Computed values

Formula & Symmetry & Functional & E$_{form}$ [eV per atom] \\
\hline
KSb4O6Br & P6/mmm & r2SCAN+rVV10 & -1.46 \\
Ir$_3$Te$_4$ & No. 12 & r2SCAN+rVV10 & -0.19 \\